1. NbAuLi in No. 67: SG4 N(E) within ~0.2 eV of E<sub>F</sub> 0.446 states/eV per atom
2. tetragonal SrCuO<sub>2</sub>, +3.6% strain along [110], no Poisson relaxation: HISS N(E) within ~0.2 eV of E<sub>F</sub> 0.140 states/eV per atom
3. CoTe<sub>5</sub> in No. 10, at a pressure of 1 GPa: PBEsol+SOC N(E) within ~0.2 eV of E<sub>F</sub> 0.583 states/eV per atom
4. Zr<sub>2</sub>PdSb<sub>3</sub> in No. 115, -1.5% equibiaxial strain in (001): LDA+SOC N(E) within ~0.2 eV of E<sub>F</sub> 0.544 states/eV per atom
5. Mo6IrAl in Pm-3: OFR2 (remark: doubtful) N(E) within ~0.2 eV of E<sub>F</sub> 1.047 states/eV per atom
6. In<sub>2</sub>BBi<sub>3</sub> in No. 8: HSE N(E) within ~0.2 eV of E<sub>F</sub> 0.415 states/eV per atom
7. D03 Cu<sub>3</sub>Al: r²SCAN N(E) within ~0.2 eV of E<sub>F</sub> 0.255 states/eV per atom, average band velocity magnitude at E<sub>F</sub> 12.29 10⁵ m/s
8. ScGa<sub>3</sub>Al<sub>2</sub> in No. 164, cell parameters taken from YGa<sub>3</sub>Al<sub>2</sub>: LDA+SOC N(E) within ~0.2 eV of E<sub>F</sub> 0.243 states/eV per atom